Calculated properties

Ta₄Nb₇ (space group P1̄, No. 2), (001)-plane biaxial strain: -0.5% by r²SCAN -> longest distance from Nb to its first shell of neighbours 2.894 Å, strain normal to the (001) plane 0.698 %
Ti₃Nb₃Ge₄ (space group Amm2, No. 38) by r²SCAN -> longest distance from Nb to its first shell of neighbours 2.742 Å
NbPd2 (space group Immm), at 3 GPa by r²SCAN -> longest distance from Nb to its first shell of neighbours 2.815 Å, change in volume -1.374 %